Simulation summary

1. Co5Ru in Cmmm, No. 65: LDA mean density of states in a window of roughly ±0.2 eV centred on EF 1.822 states/eV per atom, spin polarization near EF -11.27 %, maximum site-projected spin moment 1.288 Bohr magnetons
2. Ti2Mn2Ru in R-3m: LDA (VWN) mean density of states in a window of roughly ±0.2 eV centred on EF 1.298 states/eV per atom, spin polarization near EF -19.40 %, maximum site-projected spin moment 2.550 Bohr magnetons
3. LaMgPdSi2 in I-4m2, No. 119: mBEEF mean density of states in a window of roughly ±0.2 eV centred on EF 0.250 states/eV per atom
4. Ga2Pd2Sc in P-3m1, No. 164: LDA mean density of states in a window of roughly ±0.2 eV centred on EF 0.317 states/eV per atom
5. BaSrPdAg in Amm2: LDA+SOC mean density of states in a window of roughly ±0.2 eV centred on EF 0.509 states/eV per atom, ⟨vF⟩ 4.866 10⁵ m/s
6. BaO6SrTa2 in P4/mmm, No. 123, [001]–[110] shear strain: +3.6%: HSE06 mean density of states in a window of roughly ±0.2 eV centred on EF 0.210 states/eV per atom, strain energy 3.279 meV/atom, shear stress 2.273 GPa
7. La3MgO in Pm-3m, No. 221: vdW-DF3-opt2 (remark: doubtful) mean density of states in a window of roughly ±0.2 eV centred on EF 0.683 states/eV per atom
8. BRh6Sc2 in Fm-3m, No. 225: r2SCAN mean density of states in a window of roughly ±0.2 eV centred on EF 0.602 states/eV per atom